According to HSE06+D3(BJ), C14H4S12 (P-1, no. 2) (ε_biax = +1.2% in the (010) plane) has a calculated direct gap Eg,dir of 2.025 eV and a harmonic average of the effective mass of holes over crystal directions of 1.460 m_0.

At the SevenNet-l3i5 (machine-learned potential) level, BaAuGa (Pnma, no. 62) (remark: doubtful: it relaxed to a cell whose proportions differ from the given one's by over 8%) shows a formation energy of -0.6 eV atom⁻¹.

According to DD-r2SCANH, BiMoN3 (Ama2, no. 40) has a threshold energy for strong absorption (10 per micrometer) of 1.928 eV, a R at 589 nm of 37.44 %, an index of refraction n for 589 nm light of 3.927, an imaginary part of the refractive index at 589 nm of 0.913, an index of refraction n for 193 nm light of 2.143 and an imaginary part of the refractive index at 193 nm of 1.911.

According to HSE06, Hg7Al (Fm-3m) has a calculated band gap of 0.0 eV.

At the PBEsol level, ZnAg7 (Fm-3m, no. 225) shows an average DOS within approximately ±0.2 eV of the Fermi level of 0.285 states/eV per atom.

According to MS1, HfTa2Pt2S10 (C2/m, no. 12) has an average DOS within approximately ±0.4 eV of the Fermi level of 0.279 states/eV per atom.

According to PBEsol, GeSi7 (Cm, no. 8) (ε_biax = +0.8% in the (010) plane) (remark: doubtful) has an electron effective mass m* of 0.27 m_0.

At the PBEsol level, Mn5HgS4Se2 (P3m1, no. 156) shows a magnetic moment of 2.1 μB per atom.